Calculated properties

[RPBE//rev-vdW-DF2] *Al(CH3) → *Al + *CH3 on NiAl(110), Al/Ni-terminated: forward activation barrier from the adsorbed reactant = 1.81 eV